(001)-oriented ZrTiO$_{4}$ surface [No. 13], slab thickness = 7.7 Å by GGA-PBE → surface energy σ 0.95 J m-2
(11-20)-oriented ZnPtAs$_{2}$ surface [No. 160], slab thickness = 8.0 Å by GGA-PBEsol → surface energy σ 0.21 J m-2
Al5PAs4 [Imm2], (100) surface, 8.0 Å film by RPBE (remark: doubtful: it includes the strain energy of another functional's geometry) → surface energy σ 0.69 J m-2
(100)-oriented TiSe surface [No. 62], slab thickness = 6.4 Å by GGA-PBEsol (remark: doubtful: the cells may differ in a second way, such as a distortion that only some of them made, so their differences needn't come from the stated change) → surface energy σ 1.36 J m-2
HfNi3 [P63/mmc], (0001) surface, 10.7 Å film by SevenNet-0 (machine-learned potential) → surface energy σ 1.72 J m-2
(100)-oriented MgZn$_{2}$Te$_{3}$ surface [No. 44], slab thickness = 10.9 Å by LDA (remark: doubtful: it includes the strain energy of another functional's geometry) → surface energy σ 0.41 J m-2
(001)-oriented InBi surface [No. 129], slab thickness = 14.7 Å by GGA-PBE (remark: doubtful: it includes the strain energy of another functional's geometry) → surface energy σ 0.17 J m-2
(001)-oriented γ-LiAlO$_{2}$ surface, slab thickness = 6.3 Å by GGA-PBEsol → surface energy σ 1.65 J m-2
(11-20)-oriented AgInSn surface [No. 156], slab thickness = 3.5 Å by GGA-PBEsol → surface energy σ 0.65 J m-2
(001)-oriented α-cristobalite SiO$_{2}$ surface, slab thickness = 7.0 Å by Vashishta (force field) → surface energy σ 0.32 J m-2 [experiment: SiO2 (phase not stated): mean surface energy 0.307 J/m² (silica)]
(11-20)-oriented KCaCO$_{3}$F surface [No. 187], slab thickness = 10.3 Å by vdW-DF2 (remark: doubtful: it includes the strain energy of another functional's geometry) → surface energy σ 0.63 J m-2
(010)-oriented Ga$_{3}$AsSb$_{2}$ surface [No. 44], slab thickness = 6.4 Å by MACE-MPA-0 (machine-learned potential) → surface energy σ 0.40 J m-2
CaBe2As2 [P-3m1], (11-20) surface, 11.4 Å film by PET-OMat-S+D3(BJ) (machine-learned potential) → surface energy σ 1.00 J m-2
(10-10)-oriented wurtzite InSb surface [No. 186], slab thickness = 8.1 Å by GGA-PBE → surface energy σ 0.30 J m-2
(0001)-oriented MnFe$_{2}$Ni$_{9}$ surface [No. 164], slab thickness = 6.1 Å by MEAM (force field) → surface energy σ 1.82 J m-2
NbV [Cmmm], (100) surface, 8.0 Å film by GGA-PBE → surface energy σ 2.27 J m-2
(11-20)-oriented NaGeN surface [No. 186], slab thickness = 4.7 Å by PBE+D3 (remark: doubtful: it includes the strain energy of another functional's geometry) → surface energy σ 0.90 J m-2
HgZnS2 [P3m1], (11-20) surface, 3.9 Å film by LDA (remark: doubtful: it includes the strain energy of another functional's geometry) → surface energy σ 0.46 J m-2
(100)-oriented Ti$_{2}$Mo$_{3}$ surface [No. 12], slab thickness = 6.3 Å by LDA (remark: doubtful: it includes the strain energy of another functional's geometry) → surface energy σ 2.66 J m-2
(11-20)-oriented Ag$_{2}$CuIn surface [No. 156], slab thickness = 4.5 Å by GGA-PBE (remark: doubtful: it includes the strain energy of another functional's geometry) → surface energy σ 0.62 J m-2
Ga3As2Sb [Imm2], (010) surface, 12.3 Å film by PBEsol+D3(BJ) (remark: doubtful: it includes the strain energy of another functional's geometry) → surface energy σ 0.99 J m-2
(110)-oriented Sc$_{3}$In$_{2}$N$_{5}$ surface [No. 139], slab thickness = 9.2 Å by PET-MAD-S 1.6 (machine-learned potential) → surface energy σ 1.17 J m-2
(10-10)-oriented wurtzite BN surface, slab thickness = 13.3 Å by GGA-PBEsol (remark: doubtful: it includes the strain energy of another functional's geometry) → surface energy σ 2.28 J m-2
(110)-oriented Li$_{2}$ClF surface [No. 123], slab thickness = 11.8 Å by GGA-PBEsol → surface energy σ -0.08 J m-2